Relaxed structures from a DFT study of interstitial N in MgZn7Se8 (F-43m)

They can include metastable forms and reference structures, such as a clean host or a free molecule. Learned potentials proposed many of the starting structures, and made any amorphous part.

A periodic cell (Mg8NSe64Zn56, charge +1, atomic moments summing to 1.4 μB), relaxed in r2SCAN:
129
Lattice="-11.4043 0 11.4043 0 11.4043 11.4043 -11.4043 11.4043 0" pbc="T T T"
Mg -0.171 0.094 0.08
Zn -0.23 2.847 2.842
Zn -5.702 2.856 2.854
Zn -8.545 5.702 2.856
Zn -2.863 5.729 2.875
Zn -5.632 8.498 2.876
Zn -8.26 11.102 3.127
Se -4.276 4.283 4.281
Se -7.118 7.127 4.283
Se -9.997 9.952 4.303
Se -12.897 12.797 4.317
Zn -8.54 2.865 5.691
Zn -2.861 2.879 5.723
Mg -11.401 5.705 5.704
Zn -5.689 5.714 5.708
Zn -8.536 8.535 5.727
Zn -11.417 11.423 5.728
Mg -5.652 11.385 5.741
Zn -8.59 14.257 5.694
Se -7.117 4.285 7.126
Se -4.262 7.136 7.133
Se -12.829 9.965 7.123
Se -15.625 12.847 7.143
Se -9.98 12.832 7.128
Se -12.838 15.663 7.149
Se -9.944 7.162 7.16
Se -7.154 9.945 7.165
Zn -5.63 2.878 8.491
Zn -8.535 5.73 8.532
Zn -2.817 5.727 8.54
Zn -14.236 11.406 8.55
Zn -2.859 11.403 8.543
Zn -5.737 14.263 8.537
Zn -11.4 8.558 8.553
Zn -5.691 8.559 8.557
Zn -8.549 11.406 8.556
Zn -11.406 14.269 8.559
Se -7.153 7.165 9.944
Se -9.94 9.943 9.939
Se -18.437 12.819 9.912
Se -12.853 12.863 9.943
Se -15.62 15.662 9.93
Se -9.994 4.301 9.953
Se -12.83 7.125 9.964
Se -15.664 9.968 9.963
Se -4.271 9.983 9.982
Se -7.134 12.83 9.977
Se -9.974 15.685 9.979
Se -12.811 18.553 9.983
Zn -8.251 3.128 11.102
Zn -11.415 5.733 11.417
Mg -5.647 5.745 11.385
Zn -14.237 8.559 11.398
Zn -8.547 8.563 11.398
Zn -2.851 8.556 11.404
Zn -17.032 11.408 11.403
Mg -11.394 11.403 11.403
Zn -5.707 11.409 11.404
Zn -14.228 14.277 11.388
Zn -8.555 14.26 11.407
Zn -2.914 14.284 11.374
Zn -11.4 17.111 11.402
Mg -5.73 17.125 11.404
Zn -8.585 19.973 11.401
Se -20.623 12.724 12.722
Se -12.899 4.322 12.792
Se -15.627 7.15 12.844
Se -9.977 7.131 12.829
Se -18.441 9.914 12.818
Se -7.133 9.979 12.829
Se -15.642 12.83 12.83
Se -4.279 12.833 12.829
Se -12.821 15.69 12.835
Se -9.973 18.537 12.835
Se -12.853 9.943 12.862
N -22.348 12.92 12.901
Se -9.945 12.866 12.863
Se -7.161 15.649 12.867
Se -18.501 15.689 12.873
Se -15.637 18.581 12.88
Se -12.899 21.332 12.91
Zn -17.044 14.248 14.246
Zn -11.417 19.927 14.247
Zn -8.589 5.699 14.251
Zn -5.734 8.542 14.256
Zn -11.406 8.56 14.266
Zn -14.229 11.393 14.271
Zn -8.555 11.413 14.255
Zn -2.916 11.381 14.28
Zn -11.395 14.262 14.256
Zn -14.248 17.113 14.259
Se -21.388 15.551 15.547
Se -7.16 12.866 15.647
Se -12.838 7.148 15.662
Se -15.622 9.933 15.661
Se -9.976 9.981 15.681
Se -12.822 12.836 15.685
Se -18.507 12.871 15.685
Se -15.679 15.688 15.686
Se -9.941 15.657 15.652
Se -18.566 18.514 15.679
Se -12.867 18.565 15.661
Se -15.696 21.328 15.67
Zn -14.22 8.545 17.124
Zn -8.564 8.556 17.114
Zn -11.398 11.41 17.105
Mg -5.729 11.404 17.122
Zn -14.25 14.263 17.105
Mg -22.755 17.076 17.075
Zn -17.126 17.11 17.104
Zn -14.271 19.958 17.107
Se -12.813 9.989 18.546
Se -9.968 12.838 18.53
Se -18.568 15.682 18.511
Se -15.701 18.533 18.529
Se -15.642 12.884 18.575
Se -12.87 15.662 18.562
Se -21.366 18.58 18.575
Se -18.592 21.352 18.584
Zn -11.412 14.254 19.919
Zn -8.583 11.407 19.968
Zn -19.969 17.122 19.955
Zn -14.272 17.114 19.952
Zn -22.785 20.007 19.995
Zn -17.121 19.959 19.956
Se -12.907 12.913 21.317
Se -15.697 15.673 21.324
Se -18.593 18.587 21.351
Se -21.394 21.454 21.45

A periodic cell (Mg8NSe64Zn56, atomic moments summing to 0.7 μB), relaxed in r2SCAN:
129
Lattice="-11.4043 0 11.4043 0 11.4043 11.4043 -11.4043 11.4043 0" pbc="T T T"
Mg -0.101 0.111 0.091
Zn -11.395 8.557 2.84
Zn -5.697 2.85 2.852
Zn -0.165 2.848 2.861
Zn -8.551 5.705 2.85
Zn -2.877 5.729 2.87
Zn -5.659 8.516 2.869
Zn -8.335 11.284 3.005
Se -4.292 4.281 4.287
Se -7.132 7.129 4.286
Se -9.971 9.998 4.279
Se -12.904 12.814 4.345
Zn -8.547 2.851 5.7
Zn -2.88 2.871 5.733
Mg -11.398 5.703 5.701
Zn -5.71 5.711 5.714
Zn -2.828 8.539 5.71
Zn -8.556 8.556 5.714
Zn -11.417 11.424 5.722
Mg -5.66 11.382 5.74
Zn -8.57 14.26 5.708
Se -7.131 4.277 7.133
Se -4.274 7.131 7.133
Se -12.827 9.967 7.131
Se -9.978 12.833 7.14
Se -9.942 7.157 7.168
Se -7.16 9.941 7.172
Se -15.646 12.843 7.157
Se -12.849 15.652 7.157
Zn -5.657 2.866 8.515
Zn -2.834 5.713 8.541
Zn -2.858 11.395 8.54
Zn -5.716 14.261 8.547
Zn -8.552 5.707 8.56
Zn -11.402 8.552 8.555
Zn -5.701 8.551 8.564
Zn -14.24 11.407 8.551
Zn -8.551 11.406 8.561
Zn -11.404 14.266 8.561
Se -9.943 9.941 9.946
Se -18.451 12.814 9.916
Se -12.854 12.861 9.947
Se -15.629 15.654 9.939
Se -9.971 4.271 9.998
Se -12.826 7.121 9.974
Se -7.159 7.157 9.956
Se -15.662 9.963 9.964
Se -4.276 9.975 9.984
Se -7.128 12.827 9.982
Se -9.971 15.682 9.98
Se -12.826 18.526 9.975
Zn -8.329 2.999 11.279
Zn -11.414 5.715 11.424
Zn -14.243 8.551 11.402
Zn -8.548 8.559 11.406
Zn -17.056 11.401 11.4
Mg -11.399 11.401 11.403
Zn -5.697 11.409 11.412
Zn -14.237 14.27 11.395
Zn -8.555 14.255 11.407
Mg -17.061 17.135 11.392
Zn -11.4 17.111 11.403
Mg -5.725 17.115 11.4
Zn -14.248 19.953 11.402
Se -20.748 12.529 12.528
Se -12.902 4.336 12.815
Se -9.977 7.133 12.833
Se -15.643 7.153 12.846
Se -18.45 9.918 12.82
Se -7.129 9.976 12.834
Se -15.651 12.831 12.831
Se -4.267 12.831 12.831
Se -12.822 15.684 12.834
Se -9.971 18.537 12.827
Se -12.853 9.943 12.861
N -22.5 12.939 12.936
Se -9.947 12.858 12.862
Se -7.163 15.644 12.866
Se -18.494 15.705 12.89
Se -15.637 18.572 12.874
Se -12.887 21.325 12.885
Zn -8.572 5.704 14.255
Zn -5.711 8.548 14.257
Zn -11.403 8.559 14.264
Zn -14.236 11.398 14.264
Zn -8.553 11.409 14.256
Zn -17.063 14.258 14.258
Zn -11.397 14.258 14.252
Zn -14.239 17.119 14.257
Zn -14.268 22.797 14.27
Se -7.158 12.859 15.65
Se -21.36 15.566 15.569
Se -9.942 15.646 15.649
Se -12.845 7.15 15.653
Se -15.627 9.934 15.656
Se -9.971 9.977 15.683
Se -12.82 12.833 15.683
Se -18.494 12.887 15.712
Se -15.661 15.691 15.689
Se -18.543 18.521 15.679
Se -12.851 18.573 15.654
Se -15.67 21.334 15.659
Zn -11.399 11.406 17.107
Zn -14.241 14.261 17.113
Mg -22.782 17.054 17.059
Zn -17.11 17.108 17.104
Zn -19.961 19.952 17.111
Zn -14.259 19.957 17.104
Mg -17.123 22.797 17.114
Se -12.826 9.975 18.527
Se -9.971 12.828 18.534
Se -18.544 15.685 18.526
Se -21.362 18.539 18.538
Se -15.689 18.532 18.53
Se -15.64 12.879 18.572
Se -12.855 15.659 18.568
Se -18.588 21.347 18.575
Zn -11.399 14.253 19.949
Zn -22.796 19.947 19.944
Zn -19.962 17.121 19.954
Zn -14.265 17.109 19.956
Zn -17.119 19.957 19.953
Zn -19.999 22.786 19.99
Se -12.895 12.884 21.304
Se -15.674 15.663 21.337
Se -18.586 18.579 21.349
Se -21.44 21.369 21.369
Zn -14.264 14.27 22.787
Zn -19.993 19.999 22.785

A periodic cell (Mg4NSe32Zn28, charge -1), relaxed in r2SCAN with forces of up to 0.11 eV/Å left:
65
Lattice="0 11.4043 0 -11.4043 0 0 0 0 11.4043" pbc="T T T"
Zn -5.666 0.005 0.035
Zn -2.867 2.824 0.004
Zn -0.027 5.726 0.004
Zn -8.5 8.507 0.007
Mg -5.535 5.567 0.171
Se -7.727 4.568 1.141
Se -4.191 1.355 1.443
Se -1.427 4.281 1.427
Se -10.063 7.222 1.428
Se -7.11 9.978 1.441
Se -9.996 1.409 1.502
Se -4.153 7.241 1.479
Se -1.428 9.97 1.452
N -5.951 4.255 1.567
Zn -5.587 2.929 2.811
Zn -8.519 0.015 2.872
Zn -0.03 2.851 2.875
Zn -2.845 5.726 2.881
Zn -8.725 5.77 2.928
Zn -5.677 8.538 2.861
Zn -0.02 8.615 2.878
Zn -2.813 11.374 2.861
Se -7.12 1.551 4.177
Se -1.409 1.404 4.312
Se -9.995 4.228 4.31
Se -7.116 7.097 4.266
Se -1.427 7.199 4.277
Se -9.936 9.988 4.299
Se -4.231 9.953 4.265
Se -4.163 4.291 4.362
Zn -11.365 0.002 5.725
Mg -5.695 0.065 5.661
Zn -8.52 2.862 5.707
Zn -2.81 2.853 5.745
Zn -5.668 5.673 5.704
Mg -11.378 5.754 5.748
Zn -8.507 8.541 5.71
Zn -2.836 8.572 5.727
Se -9.937 1.431 7.136
Se -4.271 7.15 7.124
Se -7.126 9.979 7.14
Se -1.394 9.991 7.141
Se -4.224 1.455 7.18
Se -7.114 4.285 7.153
Se -1.431 4.269 7.152
Se -9.881 7.18 7.204
Zn -0.016 2.857 8.513
Zn -2.83 5.724 8.527
Zn -8.507 0.011 8.57
Zn -2.825 0.006 8.571
Zn -5.678 2.865 8.581
Zn -8.493 5.724 8.643
Zn -11.369 8.569 8.563
Zn -5.699 8.569 8.568
Se -1.42 1.458 9.939
Se -4.165 4.243 9.895
Se -10.061 4.296 9.918
Se -9.883 9.935 9.945
Se -7.113 1.446 10.017
Se -7.033 7.146 9.998
Se -1.417 7.158 9.959
Se -4.257 9.996 9.976
Zn -8.717 2.771 11.353
Zn -2.818 8.59 11.4
Mg -11.378 11.381 11.378

A periodic cell (Mg4NSe32Zn28, charge +1, atomic moments summing to 1.4 μB), relaxed in r2SCAN with forces of up to 0.22 eV/Å left:
65
Lattice="0 11.4043 0 -11.4043 0 0 0 0 11.4043" pbc="T T T"
Zn -5.774 0.051 0.015
Zn -11.363 5.654 0.016
Mg -5.742 5.678 0.008
Zn -2.879 8.544 0.035
Se -9.976 1.442 1.424
Se -4.312 1.416 1.421
Se -7.208 4.215 1.438
Se -1.43 4.213 1.36
Se -10.005 7.116 1.424
Se -4.281 7.145 1.432
Se -7.21 9.994 1.36
Se -1.475 9.952 1.438
Zn -2.863 5.638 2.748
Zn -2.87 0 2.819
Zn -5.759 2.821 2.822
Zn -0.023 2.815 2.832
Zn -8.598 5.668 2.824
Zn -5.792 8.565 2.752
Zn -0.023 8.562 2.819
Zn -8.599 11.403 2.831
Se -1.457 7.088 4.135
Se -4.334 9.963 4.137
Se -7.203 1.448 4.223
Se -9.977 4.221 4.216
Se -4.267 4.224 4.187
Se -7.193 7.155 4.194
Se -1.459 1.409 4.252
Se -10.014 9.971 4.252
Zn -2.966 8.453 5.413
Zn -5.682 5.733 5.467
Zn -2.9 2.81 5.667
Zn -8.553 2.877 5.678
Mg -0.017 5.69 5.667
Zn -8.615 8.525 5.667
Mg -5.733 11.403 5.669
Zn -0.073 11.358 5.677
N -4.332 7.088 6.118
Se -7.067 4.349 7.049
Se -1.549 9.868 7.031
Se -10.01 1.414 7.064
Se -4.274 1.438 7.129
Se -1.475 4.207 7.114
Se -9.976 7.138 7.13
Se -7.214 9.944 7.12
Se -4.153 7.263 7.856
Zn -8.617 0.015 8.516
Zn -5.74 2.84 8.485
Zn -0.004 2.808 8.514
Zn -8.581 5.666 8.488
Zn -0.064 8.521 8.483
Zn -2.887 11.357 8.487
Zn -2.599 5.406 8.836
Zn -6.012 8.812 8.838
Se -7.166 1.431 9.922
Se -1.484 1.412 9.87
Se -9.992 4.251 9.926
Se -10.008 9.928 9.869
Se -4.293 4.165 9.98
Se -7.26 7.121 9.979
Se -1.387 7.119 10.044
Se -4.301 10.034 10.042
Zn -2.856 2.748 11.387
Zn -8.589 2.831 11.372
Zn -8.665 8.566 11.389
Mg -0.021 11.395 11.359

A periodic cell (Mg4NSe32Zn28, atomic moments summing to 0.7 μB), relaxed in r2SCAN with forces of up to 0.30 eV/Å left:
65
Lattice="0 11.4043 0 -11.4043 0 0 0 0 11.4043" pbc="T T T"
Zn -11.376 5.699 -0.001
Mg -5.65 5.624 0.063
Zn -2.743 8.496 0.099
Se -4.315 1.411 1.385
Se -9.985 1.49 1.392
Se -1.439 4.289 1.395
Se -9.968 7.166 1.398
Se -7.137 9.984 1.408
Se -7.195 4.255 1.486
Se -4.236 7.159 1.5
Se -1.428 9.981 1.488
Zn -8.612 0.032 2.781
Zn -5.709 2.846 2.817
Zn -0.023 2.865 2.818
Zn -2.836 5.691 2.877
Zn -8.544 5.789 2.877
Zn -11.385 8.573 2.855
Zn -5.718 8.562 2.872
Zn -2.935 11.385 2.86
Se -1.48 1.443 4.21
Se -7.239 1.513 4.162
Se -9.982 4.306 4.188
Se -4.296 4.266 4.245
Se -1.466 7.201 4.233
Se -10.004 10.035 4.244
Se -4.349 9.989 4.312
Se -7.151 7.226 4.352
Zn -0.074 0.031 5.634
Zn -8.599 2.907 5.63
Zn -2.879 2.841 5.68
Zn -5.74 5.676 5.655
Mg -11.371 5.783 5.702
Zn -2.883 8.588 5.69
Mg -6.028 11.39 5.71
Zn -8.478 8.846 5.795
N -7.631 10.358 6.75
Se -10.075 1.515 7.02
Se -4.295 1.43 7.076
Se -1.412 4.221 7.102
Se -7.143 4.265 7.092
Se -4.149 6.956 7.065
Se -9.85 7.246 7.128
Se -1.433 9.982 7.107
Se -6.273 10.073 7.992
Zn -8.617 0.027 8.222
Zn -5.71 2.814 8.52
Zn -8.575 5.674 8.512
Zn -11.381 8.549 8.527
Zn -2.902 11.385 8.518
Zn -0.031 2.85 8.557
Zn -2.754 5.598 8.565
Zn -5.407 8.026 8.762
Se -9.871 9.981 9.822
Se -7.189 1.412 9.901
Se -1.485 1.437 9.906
Se -4.234 4.204 9.92
Se -9.987 4.271 9.955
Se -7.175 7.026 10.023
Se -1.389 7.116 9.965
Se -4.145 9.906 10.09
Mg -11.386 11.38 11.327
Zn -5.735 11.38 11.336
Zn -2.85 2.817 11.396
Zn -8.534 2.859 11.37
Zn -8.547 8.589 11.363

A periodic cell (Mg4NSe32Zn28, atomic moments summing to 0.7 μB), relaxed in r2SCAN with forces of up to 0.14 eV/Å left:
65
Lattice="0 11.4043 0 -11.4043 0 0 0 0 11.4043" pbc="T T T"
Mg -11.38 0.007 0.007
Zn -5.723 0.004 0.026
Zn -8.559 2.883 0.022
Zn -0.002 5.731 0.03
Zn -2.878 8.566 0.028
Zn -2.824 2.858 0.1
Se -4.281 1.418 1.423
Se -9.966 7.159 1.421
Se -7.146 9.973 1.429
Se -1.444 9.956 1.444
Se -9.954 1.496 1.469
Se -7.174 4.289 1.461
Se -1.426 4.339 1.483
Se -4.258 7.174 1.485
Zn -8.581 0.004 2.84
Zn -2.825 0.022 2.817
Zn -5.733 2.828 2.795
Zn -0.004 2.88 2.873
Zn -8.578 5.732 2.864
Zn -2.849 5.778 2.941
Zn -5.725 8.553 2.868
Zn -0.021 8.554 2.871
Se -7.226 1.515 4.212
Se -4.278 4.189 4.21
Se -4.311 10.065 4.166
Se -1.421 1.427 4.273
Se -9.998 4.312 4.258
Se -7.125 7.123 4.316
Se -1.538 7.322 4.31
Se -9.974 9.985 4.274
Zn -5.868 5.463 5.604
Zn -11.376 0.024 5.689
Mg -5.754 0.079 5.672
Zn -2.852 2.82 5.716
Zn -8.639 2.869 5.682
Mg -0.103 5.772 5.705
Zn -8.578 8.564 5.729
Zn -2.979 8.897 5.804
Se -3.931 6.398 6.812
Se -9.968 1.418 7.129
N -4.279 8.173 7.114
Se -7.206 10.02 7.127
Se -4.247 1.455 7.183
Se -1.388 4.15 7.183
Se -7.209 4.206 7.169
Se -9.964 7.158 7.166
Se -1.364 10.079 7.184
Zn -5.596 8.728 8.44
Zn -2.812 0.06 8.615
Zn -11.334 2.817 8.588
Zn -5.726 2.812 8.578
Zn -8.548 5.738 8.577
Zn -0.021 8.532 8.557
Zn -8.582 11.4 8.576
Zn -2.752 5.452 8.75
Se -7.061 7.229 9.835
Se -7.16 1.417 10.007
Se -1.431 1.515 10.005
Se -4.288 4.157 10.047
Se -9.972 4.313 10
Se -1.462 7.12 9.987
Se -9.954 9.919 9.952
Se -4.247 10.048 10.02
Mg -5.721 5.752 11.392
Zn -8.509 8.533 11.361

A periodic cell (Mg4NSe32Zn28, atomic moments summing to 0.7 μB), relaxed in r2SCAN with forces of up to 0.11 eV/Å left:
65
Lattice="0 11.4043 0 -11.4043 0 0 0 0 11.4043" pbc="T T T"
Zn -8.565 8.571 0.022
Zn -5.643 11.356 0.044
Se -9.913 1.513 1.382
Se -4.237 1.45 1.41
Se -7.131 4.254 1.416
Se -1.422 4.286 1.418
Se -9.972 7.116 1.412
Se -4.224 7.136 1.435
Se -7.107 9.957 1.414
Se -1.432 9.952 1.428
Zn -8.569 11.391 2.742
Zn -2.822 0.004 2.819
Zn -11.378 2.864 2.809
Zn -5.674 2.882 2.825
Zn -8.519 5.704 2.813
Zn -5.669 8.542 2.817
Zn -0.007 8.529 2.816
Zn -2.883 5.678 2.876
Se -7.108 1.368 4.113
Se -1.414 1.453 4.229
Se -9.89 4.224 4.216
Se -1.443 7.136 4.216
Se -7.133 7.173 4.213
Se -4.2 9.927 4.196
Se -9.993 10.005 4.189
Se -4.352 4.309 4.346
Zn -8.647 2.578 5.487
Zn -8.56 8.606 5.614
Zn -0.049 11.359 5.635
Zn -2.834 2.88 5.669
Mg -11.359 5.694 5.669
Zn -2.824 8.538 5.665
Mg -5.666 11.38 5.659
Zn -5.79 5.823 5.782
Se -10.036 1.315 7.084
Se -4.124 1.369 7.106
Se -1.421 4.251 7.126
N -7.114 5.269 7.107
Se -4.22 7.171 7.131
Se -9.991 7.277 7.081
Se -7.139 9.945 7.12
Se -1.418 9.956 7.094
Se -7.445 3.499 7.43
Zn -8.402 6.038 8.393
Zn -11.301 2.909 8.518
Zn -2.814 5.702 8.517
Zn -5.631 8.61 8.54
Zn -8.544 11.361 8.531
Zn -5.509 2.577 8.642
Zn -0.028 8.571 8.553
Zn -2.745 11.389 8.557
Se -1.386 1.512 9.904
Se -4.223 4.218 9.884
Se -9.878 4.412 9.872
Se -9.946 9.935 9.937
Se -7.1 1.311 10.032
Se -1.414 7.119 9.967
Se -7.092 7.278 9.981
Se -4.199 10.004 9.979
Zn -8.526 2.911 11.3
Mg -5.676 5.695 11.349
Mg -11.386 0.023 11.38
Zn -2.812 2.858 11.375
Zn -11.37 5.676 11.362
Zn -2.821 8.531 11.402

A periodic cell (Mg4NSe32Zn28, atomic moments summing to 0.7 μB), relaxed in r2SCAN:
65
Lattice="0 11.4043 0 -11.4043 0 0 0 0 11.4043" pbc="T T T"
Mg -0.053 0.033 0.025
Zn -5.692 0.051 0.005
Zn -8.58 2.85 0.03
Zn -2.833 2.865 0.014
Zn -2.891 8.52 0.021
Zn -8.736 8.782 0.132
Se -4.256 1.446 1.44
Se -1.423 4.292 1.438
Se -9.993 7.142 1.422
Se -4.278 7.082 1.42
Se -9.968 1.451 1.482
Se -7.181 4.235 1.486
Se -1.478 9.929 1.459
Se -7.113 10.054 1.472
Zn -5.694 8.512 2.81
Zn -8.567 0.031 2.891
Zn -5.689 2.875 2.854
Zn -0.017 2.861 2.863
Zn -8.558 5.711 2.862
Zn -2.844 5.738 2.854
Zn -0.029 8.55 2.869
Zn -2.861 11.384 2.86
Se -7.156 1.48 4.231
Se -9.964 4.264 4.245
Se -4.251 9.911 4.228
Se -1.432 1.424 4.272
Se -4.259 4.296 4.269
Se -7.129 7.134 4.273
Se -1.44 7.15 4.282
Se -9.979 9.968 4.28
Mg -5.677 0.029 5.648
Zn -8.578 2.834 5.666
Zn -2.842 2.87 5.69
Zn -5.727 5.682 5.695
Zn -8.559 8.535 5.71
Zn -2.867 8.536 5.704
Zn -0.015 11.387 5.695
Mg -11.349 5.737 5.752
Se -9.999 1.433 7.107
Se -4.217 1.45 7.133
Se -7.118 4.199 7.065
Se -1.456 4.273 7.14
Se -4.306 7.132 7.139
Se -7.181 10.025 7.099
Se -1.421 9.962 7.122
Se -9.866 7.149 7.247
Zn -5.588 8.78 8.42
Zn -2.802 0.035 8.53
Zn -5.682 2.831 8.529
Zn -0.032 2.849 8.528
Zn -8.563 0.042 8.554
Zn -8.526 5.553 8.56
Zn -2.865 5.693 8.566
Zn -0.016 8.528 8.558
N -7.181 6.049 9.839
Se -1.458 1.48 9.943
Se -4.214 4.203 9.928
Se -10.024 10.025 9.918
Se -7.133 1.449 9.978
Se -10.028 4.223 9.985
Se -1.443 7.128 9.979
Se -4.207 10.066 9.991
Se -6.834 7.792 10.321
Mg -5.794 5.607 11.292
Zn -0.015 5.692 11.384

A periodic cell (Mg4NSe32Zn28, charge +1, net moment 2 μB), relaxed in HSE06 with forces of up to 0.12 eV/Å left:
65
Lattice="0 11.4043 0 -11.4043 0 0 0 0 11.4043" pbc="T T T"
Zn -0.011 5.725 0.018
Zn -8.587 8.568 0.001
Zn -5.638 11.402 0.001
Mg -0.178 0.098 0.077
Se -9.197 1.312 1.34
Se -4.244 1.421 1.424
Se -1.488 4.323 1.392
Se -9.974 7.126 1.427
Se -7.042 9.91 1.412
N -10.901 1.527 1.466
Se -7.099 4.281 1.461
Se -4.218 7.157 1.459
Se -1.486 9.919 1.498
Zn -5.644 2.839 2.841
Zn -0.214 2.838 2.833
Zn -8.581 5.685 2.849
Zn -0.012 8.516 2.848
Zn -2.86 5.715 2.877
Zn -5.663 8.478 2.885
Zn -2.887 11.364 2.89
Zn -8.248 11.063 3.162
Se -9.982 4.146 4.149
Se -1.476 1.388 4.319
Se -7.103 1.464 4.279
Se -4.279 4.282 4.282
Se -7.154 7.102 4.278
Se -1.447 7.146 4.266
Se -10.006 9.934 4.319
Se -4.266 9.913 4.282
Zn -0.01 0.008 5.736
Zn -8.586 2.841 5.693
Zn -2.852 2.877 5.715
Mg -11.357 5.668 5.66
Zn -5.711 5.701 5.708
Zn -8.554 8.511 5.743
Zn -2.839 8.536 5.728
Mg -5.678 11.385 5.758
Se -9.975 1.423 7.132
Se -4.219 1.459 7.15
Se -7.158 4.277 7.104
Se -1.439 4.269 7.142
Se -4.286 7.126 7.129
Se -1.415 9.973 7.142
Se -9.98 7.164 7.178
Se -7.183 9.945 7.178
Zn -0.013 2.846 8.521
Zn -5.663 2.883 8.481
Zn -8.559 5.724 8.53
Zn -2.835 5.72 8.541
Zn -2.852 11.393 8.546
Zn -5.709 8.547 8.553
Zn -11.389 8.599 8.606
Zn -8.583 11.393 8.571
Se -7.04 1.408 9.905
Se -1.502 1.503 9.908
Se -4.267 4.282 9.915
Se -7.191 7.18 9.945
Se -10.003 4.301 9.951
Se -1.413 7.139 9.977
Se -4.266 9.967 9.967
Se -9.997 10.052 10.054
Zn -8.251 3.132 11.087
Zn -2.893 2.886 11.37
Mg -5.678 5.764 11.381
Zn -2.845 8.549 11.397

A periodic cell (Mg4NSe32Zn28, net moment 1 μB), relaxed in HSE06 with forces of up to 0.16 eV/Å left:
65
Lattice="0 11.4043 0 -11.4043 0 0 0 0 11.4043" pbc="T T T"
Zn -0.014 5.71 0.024
Mg -0.102 0.114 0.089
Se -9.314 1.074 1.127
Se -4.251 1.427 1.431
Se -1.497 4.338 1.418
Se -9.974 7.136 1.431
Se -4.23 7.168 1.449
Se -7.056 9.934 1.415
N -11.046 1.558 1.478
Se -7.08 4.302 1.471
Se -1.47 9.928 1.473
Zn -0.142 2.84 2.826
Zn -5.658 2.851 2.858
Zn -8.565 5.697 2.85
Zn -2.869 5.735 2.873
Zn -5.673 8.511 2.865
Zn -11.403 8.552 2.851
Zn -2.855 11.38 2.877
Zn -8.329 11.266 3.045
Se -9.959 4.167 4.167
Se -1.475 1.413 4.326
Se -7.073 1.478 4.325
Se -4.27 4.297 4.298
Se -7.14 7.123 4.278
Se -1.436 7.157 4.263
Se -4.258 9.928 4.266
Se -9.97 9.977 4.296
Zn -0.007 0.015 5.717
Zn -8.574 2.845 5.711
Zn -2.852 2.872 5.728
Mg -11.369 5.654 5.651
Zn -5.717 5.708 5.714
Zn -8.553 8.541 5.728
Zn -2.844 8.544 5.714
Mg -5.668 11.377 5.758
Se -9.974 1.424 7.144
Se -7.146 4.281 7.122
Se -9.956 7.126 7.142
Se -4.277 7.13 7.132
Se -1.412 9.964 7.125
Se -4.226 1.457 7.156
Se -1.432 4.266 7.155
Se -7.174 9.951 7.179
Zn -5.669 2.87 8.506
Zn -2.839 5.711 8.55
Zn -2.841 11.39 8.538
Zn -0.004 2.845 8.558
Zn -8.565 5.704 8.566
Zn -5.713 8.547 8.558
Zn -11.375 8.553 8.551
Zn -8.587 11.382 8.599
Se -7.043 1.41 9.915
Se -1.494 1.477 9.913
Se -4.26 4.27 9.93
Se -9.975 4.27 10.002
Se -1.406 7.13 9.963
Se -7.187 7.181 9.957
Se -10.035 9.992 9.991
Se -4.254 9.961 9.961
Zn -8.333 2.987 11.28
Zn -2.866 2.873 11.387
Mg -5.677 5.756 11.38
Zn -2.828 8.548 11.394
Zn -8.597 8.6 11.397
Zn -5.649 11.398 11.399

A periodic cell (Mg4NSe32Zn28, charge -1), relaxed in HSE06:
65
Lattice="0 11.4043 0 -11.4043 0 0 0 0 11.4043" pbc="T T T"
Mg -0.103 0.099 0.016
Zn -9.06 8.747 0.209
Se -4.307 1.394 1.348
Se -7.118 4.323 1.32
Se -9.954 1.501 1.429
Se -1.438 4.259 1.379
Se -4.271 7.081 1.365
Se -1.505 9.954 1.427
Se -10.17 7.08 1.518
Se -7.198 10.103 1.522
Zn -5.714 2.873 2.731
Zn -5.734 8.514 2.731
Zn -2.899 0.011 2.82
Zn -0.013 2.877 2.829
Zn -8.524 5.705 2.774
Zn -2.85 5.725 2.784
Zn -8.592 0.104 2.918
Zn -0.107 8.593 2.899
Se -1.427 1.419 4.232
Se -7.125 1.511 4.241
Se -4.252 4.241 4.18
Se -9.929 4.259 4.204
Se -7.135 7.124 4.228
Se -4.283 9.924 4.18
Se -1.468 7.129 4.26
Se -10.006 9.998 4.267
Zn -5.683 5.644 5.604
Zn -2.859 8.582 5.636
Zn -0.009 0.021 5.7
Zn -2.857 2.836 5.66
Zn -8.549 2.869 5.687
Mg -11.338 5.724 5.704
Zn -8.576 8.55 5.673
Mg -5.726 11.355 5.684
Se -4.185 7.042 6.971
Se -9.945 1.414 7.11
Se -4.232 1.418 7.105
Se -1.41 4.219 7.092
Se -7.096 4.258 7.062
Se -1.441 9.982 7.076
Se -9.888 7.154 7.203
Se -7.148 9.864 7.168
Zn -5.836 8.137 8.389
Zn -5.694 2.82 8.488
Zn -11.327 2.894 8.53
Zn -2.837 5.643 8.487
Zn -0.051 8.526 8.499
Zn -8.259 5.855 8.603
Zn -8.532 11.347 8.556
Zn -2.854 11.379 8.562
N -6.74 6.716 9.407
Se -4.296 9.91 9.847
Se -7.129 1.409 9.942
Se -1.462 1.524 9.881
Se -4.238 4.211 9.882
Se -9.891 4.369 9.911
Se -1.459 7.11 9.931
Se -10.14 10.056 9.9
Se -7.005 8.058 10.795
Mg -5.833 5.821 11.026
Zn -0.032 5.666 11.33
Zn -5.724 11.29 11.321
Zn -2.886 2.845 11.369
Zn -8.55 2.883 11.357
Zn -2.924 8.554 11.356
